First-principles data

Compound, Space group, Case, Theory, Remark, Result, expt.
4H-SiC, -, "B-on-Si substitution (B_Si), hexagonal Si site, spin moment 1 μB in charge state 0 and 0 μB in charge state -1", r2SCAN meta-GGA, this method missed its lab check, transition level above valence band (0/-1) 0.04 eV; transition level below conduction band (0/-1) 2.57 eV, "SiC (4H, P63mc): defect level above the valence band 285 meV (for B, 300 K, acceptor), defect level above the valence band 330 meV (for B, acceptor, average)"
beta-Si3N4, P63/m, "Ga on Si's site, net spin 1 μB at charge 0 and 0 μB at charge -1", r2SCAN meta-GGA, this method missed its lab check, transition level above valence band (0/-1) 0.21 eV; transition level below conduction band (0/-1) 4.78 eV, -
B-Ta2O5, C2/c, interstitial W (W_i), DD-RSH-CAM, "a lower state may be missing; spin-orbit coupling matters here, and is left out; less sure for a partly filled d or f shell; this method missed its lab check", transition level above valence band (+1/0) 4.50 eV; transition level below conduction band (+1/0) 1.15 eV, -
wurtzite ZnO, P63mc, interstitial C, DD-RSH-CAM, a lower state may be missing; the host's gap may be too wide; this method missed its lab check, transition level above valence band (+4/+2) 2.53 eV; transition level below conduction band (+4/+2) 1.41 eV; transition level above valence band (+2/+1) 2.88 eV; transition level below conduction band (+2/+1) 1.06 eV; transition level above valence band (+1/0) 3.85 eV; transition level below conduction band (+1/0) 0.09 eV, -
Cl on Se's site beside Cl on Se's site in the same plane in free-standing monolayer 2H-WSe2, -, -, dielectric-dependent range-separated hybrid r²SCAN, such values missed their lab check, transition level above valence band (0/-1) 2.06 eV; transition level below conduction band (0/-1) 0.52 eV; transition level relative to the vacuum level (0/-1) -3.71 eV, -
an adatom of N on free-standing monolayer 1T-SnS2, -, -, dielectric-dependent range-separated hybrid r²SCAN, the same atoms are lower as another defect; such values missed their lab check, transition level above valence band (+1/0) 1.40 eV; transition level below conduction band (+1/0) 2.18 eV; transition level relative to the vacuum level (+1/0) -6.62 eV; transition level above valence band (0/-1) 2.61 eV; transition level below conduction band (0/-1) 0.97 eV; transition level relative to the vacuum level (0/-1) -5.41 eV, -
GaP, -, W-on-Ga substitution (W_Ga), r²SCAN with HSE06 band edges, "spin-orbit coupling matters here, and is left out; less sure for a partly filled d or f shell", transition level above valence band (+1/0) 1.03 eV; transition level below conduction band (+1/0) 1.23 eV; transition level above valence band (0/-1) 1.46 eV; transition level below conduction band (0/-1) 0.80 eV, -
O-site N dopant in amorphous InGaZnO (In/Ga/Zn = 1/2/1), -, mean across sites, HSE06 hybrid DFT, "a learned potential made the glass; not checked against measurements, and a related check on crystals missed", transition level above valence band (+1/-1) 1.76 eV, -
zinc-blende BAs, -, interstitial Ta (Ta_i), G₀W₀@r²SCAN + r²SCAN relaxation energies, "a lower state may be missing; spin-orbit coupling matters here, and is left out; less sure for a partly filled d or f shell; not converged with the cell's size; not checked against measurements", transition level above valence band (+1/0) 1.05 eV; transition level above valence band (0/-1) 1.70 eV, -
ceria (CeO2), Fm-3m, Si on Ce's site, r²SCAN with HSE06 band edges, r2SCAN misplaces the host's 4f levels; the host's gap may be too narrow; the carriers probably lie mostly on the host's atoms, transition level above valence band (+4/+3) 0.43 eV; transition level below conduction band (+4/+3) 3.19 eV; transition level above valence band (+3/0) 1.24 eV; transition level below conduction band (+3/0) 2.38 eV, -
monoclinic ZrO2, P21/c, Ru-on-Zr substitution (Ru_Zr), HSE06 hybrid DFT, less sure for a partly filled d or f shell; the host's gap may be too narrow, transition level above valence band (-1/-2) 3.97 eV; transition level below conduction band (-1/-2) 1.29 eV, -
substitutional In on the Ge site in a freestanding puckered GeSe monolayer, -, -, rev-vdW-DF2, such values missed their lab check, transition level above valence band (+1/0) 0.07 eV; transition level below conduction band (+1/0) 1.12 eV; transition level relative to the vacuum level (+1/0) -4.64 eV; transition level above valence band (0/-1) 0.43 eV; transition level below conduction band (0/-1) 0.76 eV; transition level relative to the vacuum level (0/-1) -4.29 eV, -
vacancy on an inner site of S in free-standing monolayer TiS3, -, -, dielectric-dependent range-separated hybrid r²SCAN, "a shallow level, mostly set by the cell's size; depends on the cell's size; the same atoms are lower as another defect; such values missed their lab check", transition level above valence band (+1/0) 0.91 eV; transition level below conduction band (+1/0) 0.60 eV; transition level relative to the vacuum level (+1/0) -5.12 eV, -
ZnInGaO4, R3m, Rh-on-Ga substitution (Rh_Ga), HSE06 hybrid DFT, less sure for a partly filled d or f shell; a charge may not be stable; the host's gap may be too narrow, transition level above valence band (+2/+1) 0.15 eV; transition level below conduction band (+2/+1) 2.88 eV, -
ZnSe, -, interstitial Cr (Cr_i), DD-RSH-CAM, a lower state may be missing; less sure for a partly filled d or f shell; this method missed its lab check, transition level above valence band (+2/+1) 1.36 eV; transition level below conduction band (+2/+1) 1.72 eV, -
cubic diamond (C), -, substitutional Au (Au_C), r²SCAN with HSE06 band edges, "spin-orbit coupling matters here, and is left out; less sure for a partly filled d or f shell; the host's gap may be too narrow", transition level above valence band (+1/0) 1.85 eV; transition level below conduction band (+1/0) 3.45 eV; transition level above valence band (0/-1) 3.63 eV; transition level below conduction band (0/-1) 1.67 eV; transition level above valence band (-1/-2) 4.72 eV; transition level below conduction band (-1/-2) 0.58 eV, -
HfZrO4, Cmmm, "Si on O's site, on the 4g site with 1 Hf + 2 Zr neighbours at a mean 2.10 Å", r²SCAN with HSE06 band edges, an unsure finite-size correction; the host's gap may be too narrow, transition level above valence band (+6/+4) 2.84 eV; transition level below conduction band (+6/+4) 2.46 eV, -
Cl substituting for Zr in an isolated β-ZrNCl monolayer, -, -, HSE06 hybrid DFT, the same atoms are lower as another defect; such values missed their lab check, transition level above valence band (+1/0) 0.78 eV; transition level below conduction band (+1/0) 2.12 eV; transition level relative to the vacuum level (+1/0) -6.65 eV; transition level above valence band (0/-1) 1.21 eV; transition level below conduction band (0/-1) 1.68 eV; transition level relative to the vacuum level (0/-1) -6.22 eV, -
Pt_S in free-standing monolayer 1T-PtS2, -, -, r²SCAN+rVV10, such values missed their lab check, transition level above valence band (0/-1) 2.42 eV; transition level below conduction band (0/-1) -0.35 eV; transition level relative to the vacuum level (0/-1) -4.26 eV, -
rhombohedral BaTiO3, R3m, B-on-Ti substitution (B_Ti), HSE06 hybrid DFT, the host's gap is unsure; not checked against measurements, transition level above valence band (+3/+2) 0.97 eV; transition level below conduction band (+3/+2) 3.32 eV, -
Si2ON2, Cmc21, interstitial B (B_i), r²SCAN with HSE06 band edges, a lower state may be missing; the host's gap may be too narrow, transition level above valence band (+2/+1) 1.98 eV; transition level below conduction band (+2/+1) 4.63 eV; transition level above valence band (+1/0) 2.28 eV; transition level below conduction band (+1/0) 4.33 eV; transition level above valence band (0/-1) 3.39 eV; transition level below conduction band (0/-1) 3.23 eV, -
ferroelectric LiNbO3, -, interstitial W (W_i), HSE06 hybrid DFT, "a lower state may be missing; spin-orbit coupling matters here, and is left out; less sure for a partly filled d or f shell; a charge may not be stable; the host's gap is unsure; the guest may have taken a host atom's site; this method missed its lab check", transition level above valence band (+5/+4) 3.71 eV; transition level below conduction band (+5/+4) 1.52 eV; transition level above valence band (+4/+3) 3.74 eV; transition level below conduction band (+4/+3) 1.49 eV; transition level above valence band (+3/+2) 3.95 eV; transition level below conduction band (+3/+2) 1.28 eV, -
wurtzite CdSe, P63mc, Y-on-Cd substitution (Y_Cd), DD-RSH-CAM + a hydrogenic model with r²SCAN's band mass, "spin-orbit coupling matters here, and is left out; this method missed its lab check", transition level above valence band (+1/0) 2.09 eV; transition level below conduction band (+1/0) 0.02 eV, -
amorphous HfO2 with one added Co atom, -, "cell average, taking the minimum-energy configuration from each cell", DD-PBE0 on r²SCAN geometries, not checked against measurements; a learned potential made the glass, transition level above valence band (+3/+2) 1.56 eV; transition level above valence band (+2/+1) 3.77 eV; transition level above valence band (+1/0) 4.56 eV; transition level above valence band (0/-1) 4.87 eV, -
alpha-quartz SiO2, -, Sc-on-Si substitution (Sc_Si), DD-RSH-CAM, less sure for a partly filled d or f shell; the host's gap may be too wide; this method missed its lab check, transition level above valence band (0/-1) 3.70 eV; transition level below conduction band (0/-1) 7.22 eV, -
Ge on B's site in free-standing monolayer h-BN, -, -, dielectric-dependent range-separated hybrid r²SCAN, such values missed their lab check, transition level above valence band (+1/0) 2.02 eV; transition level relative to the vacuum level (+1/0) -5.83 eV; transition level above valence band (0/-1) 4.62 eV; transition level relative to the vacuum level (0/-1) -3.23 eV, -
"adsorbed Se atom on suspended monolayer SnSe with the puckered, black-phosphorus-like structure", -, -, dielectric-dependent range-separated hybrid r²SCAN, one charge is never the lowest in HSE06 (negative U); such values missed their lab check, transition level above valence band (0/-1) 1.41 eV; transition level below conduction band (0/-1) 0.78 eV; transition level relative to the vacuum level (0/-1) -3.67 eV; transition level above valence band (-1/-2) 1.36 eV; transition level below conduction band (-1/-2) 0.83 eV; transition level relative to the vacuum level (-1/-2) -3.72 eV, -
cubic Y2O3, Ia-3, "Sn-on-Y substitution (Sn_Y), most stable configuration of each charge state", DD-r²SCAN, not checked against measurements, transition level above valence band (+1/-1) 4.95 eV; pressure coefficient of the transition level's height above the valence band (+1/-1) 48 meV/GPa; pressure coefficient of the transition level's depth below the conduction band (+1/-1) -19 meV/GPa, -
ZnTe, F-43m, Li on Zn's site, r²SCAN+rVV10 with HSE06 band edges + a hydrogenic model with r²SCAN's band mass, "spin-orbit coupling matters here, and is left out; this method missed its lab check", transition level above valence band (0/-1) 0.07 eV; transition level below conduction band (0/-1) 2.25 eV, "ZnTe (F-43m): defect level above the valence band 0.061 eV (for Li, acceptor, Zn site), defect level above the valence band 60.5 meV (for Li, acceptor)"
Sb_S in free-standing monolayer 1T-HfS2, -, -, r²SCAN+rVV10, such values missed their lab check, transition level above valence band (+2/+1) 0.30 eV; transition level below conduction band (+2/+1) 1.33 eV; transition level relative to the vacuum level (+2/+1) -6.41 eV; transition level above valence band (+1/0) 0.83 eV; transition level below conduction band (+1/0) 0.79 eV; transition level relative to the vacuum level (+1/0) -5.88 eV, -
Dy2O3, Ia-3, interstitial Al, DD-RSH-CAM, a lower state may be missing; a charge may not be stable; the host's gap may be too wide; this method missed its lab check; 4f levels left out, transition level above valence band (+2/+1) 5.72 eV; transition level below conduction band (+2/+1) 1.01 eV; transition level above valence band (+1/0) 5.74 eV; transition level below conduction band (+1/0) 1.00 eV, -
Sn monovacancy in free-standing puckered SnS monolayer, -, -, r²SCAN+rVV10+SOC, an unsure charge correction; such values missed their lab check, transition level above valence band (+2/0) -0.16 eV; transition level below conduction band (+2/0) 1.94 eV; transition level relative to the vacuum level (+2/0) -5.12 eV, -